First-principles data

DFT (r2SCAN) run on Ba2Sb2O5 in Pnma finished: barium 5p occupation number per atom = 5.9, barycentre of the filled part of the Ba 5p band referenced to the valence band edge Ev = -10.87 eV, antimony 5s occupation number per atom = 1.4, barycentre of the filled part of the Sb 5s band referenced to the valence band edge Ev = -6.10 eV, antimony 5p occupation number per atom = 1.7, barycentre of the filled part of the Sb 5p band referenced to the valence band edge Ev = -3.09 eV
DFT (r2SCAN) run on Ca3AuN in Pnma finished: plasma frequency ωp = 3.08 eV, Fermi velocity vF (rms) = 3.96 ×10⁵ m/s, ρ·λ = 22.7 ×10⁻¹⁶ Ω m², ωp,min = 2.93 eV, ωp,max = 3.16 eV, ρλ product along the best axis = 22.1 ×10⁻¹⁶ Ω m²
DFT (r2SCAN) run on Ta5W4 in I4/mmm finished: interband ε2 at 0.5 eV = 67, interband ε2 at 0.75 eV = 51, interband ε2 at 1 eV = 33, interband ε2 at 1.25 eV = 26, interband ε2 at 1.5 eV = 19, interband ε2 at 2 eV = 20
r2SCAN+rVV10 run on Y6InSi2Se3 in C2/m finished: average interband dielectric loss factor ε″ over the 800–2500 nm band = 21